- Ni3Hf4 (P6/mmm, hexagonal): r2SCAN+rVV10 E_form -0.25 eV per atom
- BiAg4Au5 (P3m1, trigonal): DFT-LDA (remark: doubtful: it includes the strain energy of another functional's geometry) E_form 0.30 eV per atom
- Al4NiY2Si2 (I4/mmm, tetragonal): DFT (PBEsol) E_form -0.65 eV per atom
- Pd5MnIn4 (P4/mmm, tetragonal): MS-B86bl (remark: not the ground state; doubtful: it includes the strain energy of another functional's geometry) E_form -0.52 eV per atom